Formula; Space group; Case; Functional; Remark; Result
α-cristobalite SiO2(101) with 4.9 single silanols per nm²; -; band of the Si-O stretch of O bonded to Hf and Si (one mode per cell) at the reacting site after the step O-H* + Hf(OMe)4 → O-Hf(OMe)3* + MeOH, 1.6 nm² cell; r2SCAN+rVV10; the product may have lower forms; "mean internuclear distance r of the bonds taking part in the stretch 1.603 Å; Cartesian spring constant between the bonded atoms along the internuclear axis 27.4 eV/Å²; share of the assigned vibration in the band 47 %"
PtGa; #198; after r2SCAN structural relaxation; r2SCAN+SOC + Boltzmann transport with a constant relaxation time; the same calculation in r2SCAN missed its lab check on Hall coefficients for a constant mean free path; weak-field ordinary Hall coefficient at 295 K 6.06 ×10⁻¹⁰ m³/C
Ni (nickel); #225; atomic oxygen adsorbed on the (111) surface, O in an fcc hollow at the {100}-microfaceted (A) step of unreconstructed (557), coordinated to 1 step-edge Ni and 2 terrace Ni, terrace width 12.0 Å, O spacing 7.3 Å along the step; PBEsol; "not checked against measurements; on a coarse k-mesh; may be a saddle"; relative energy (lowest-energy step site set to zero) 0.23 eV
AlCl3 adsorbed on Mo(321); -; -; detailed balance with unit sticking on optB88-vdW//rev-vdW-DF2; "the same calculation in rev-vdW-DF2 missed its lab check on binding energies; some starts fell apart, so it may be short-lived"; "base-10 logarithm of the desorption rate constant in s⁻¹ at 200 °C -19.1; base-10 logarithm of the desorption rate constant in s⁻¹ at 300 °C -12.9; base-10 logarithm of the desorption rate constant in s⁻¹ at 400 °C -8.6"
zinc-blende-type Al0.83Sc0.17N alloyed with Y at a cation fraction of 8.33%; -; stress-free, Al36Sc8Y4N48 SQS supercell, one configuration; r2SCAN+rVV10; not checked against measurements; unit-cell dimension a 4.520 Å
free-standing (011) slab of polar orthorhombic (Pca21) ZrO2 with 8 cation layers; -; polar c axis, F⁻ adsorption on the positive face and F-for-O substitution on the negative face, 2 of each per 38 Å² surface cell; r2SCAN+rVV10; "not checked against measurements; it may have no barrier to the lower form; only metastable"; d_7,8 (cation layers numbered from the P+ surface) 1.733 Å
GaN (gallium mononitride); -; pair made of a N vacancy and S on the N site, charge 0, atom: N with 4 Ga at 1.90 to 1.99 Å, 3.4 Å from the defect; r²SCAN; -; "ground-state Bader charge of N -1.62 e; change in N Bader charge relative to the perfect crystal -0.01 e"
H3O⁺-assisted hydrolysis of GaF2(H2O)–OGa(OH)2(H2O) (a cluster mimicking Ga2O3) at the Ga–O bond in water; -; 3 extra explicit H2O, [etchant] = 1 M, hydrolysis pathway; r2SCAN-D4/SMD//B3LYP-D4; "this method missed its lab check; includes the metal's uptake of water; the metal may hold too few waters; forms with a further bridge, which can be much lower, were left out"; "reactant-complex free energy at 25 °C, referenced to the free reactants -33.3 kJ mol⁻¹; ΔG(separated reactants → TS) at 25 °C for Ga–O rupture 2.3 kJ mol⁻¹; ΔG of the product complex vs. separated reactants (25 °C) -13.4 kJ mol⁻¹"
substrate-free Hf0.5Zr0.5O2 film 8 cation layers thick, cut parallel to the (100) plane of the antipolar Pbca crystal; -; clean slab, Hf and Zr on alternating planes, indexed to a 10.0 × 5.2 × 5.1 Å bulk cell; HSE06 on r2SCAN+rVV10 geometries; "not checked against measurements; the k-mesh can miss a band edge"; "ionisation energy (mean of both faces) 8.12 eV; electron affinity referenced to the mean vacuum level of the two surfaces 2.90 eV; calculated band-gap energy (counting any surface states) 5.22 eV"
Al/Ni-terminated NiAl(110) with O in a subsurface interstitial position; -; adsorbate density 5.7 O nm⁻² (4/cell), lowest-energy subsurface position of the weakest-bound atom for depths down to 2.15 Å, remaining adsorbates on the surface; r2SCAN+rVV10 on rescaled rev-vdW-DF2 geometries; "the same calculation in rev-vdW-DF2 missed its lab check on pure metals; reference state: metastable, as a structure with another adatom moved lies lower"; energy difference ΔE with respect to O at the surface adsorption site 1.48 eV
pristine ruthenium (0001) substrate; -; "surface Ru atom (bonded to 9 Ru, and to Sn of the adsorbate; level with the adsorbate-free surface's top heavy atom; one of 2 alike) beside reacted SnCl4 (split into Sn (on Ru) and 4 × Cl (on Ru)), coverage 0.99 × 10¹⁴ cm⁻²"; r2SCAN on r2SCAN+rVV10 geometries; other products may be lower; "ground-state Bader charge of Ru -0.16 e; net Bader charge of the core-ionized ruthenium atom, core-hole charge included -0.43 e; initial-state Ru 3d5/2 CLS range over like atoms (max − min) 0.11 eV"
a-InGaZnO4 model prepared by cooling at 3 K/ps; -; "O atom (bonded to 1 In, 2 Ga and 1 Zn; 2.91 Å from the defect) at interstitial H (charge -1; as H on metal; nearest metals Zn at 1.8 Å, Zn at 2.0 Å, Ga at 2.0 Å, Ga at 2.8 Å and Zn at 3.1 Å)"; LAK on r2SCAN geometries; "such values missed their lab check; a learned potential made the glass; usually not the lowest form at this charge"; ¹⁷O quadrupole coupling constant (C_Q) 3.38 MHz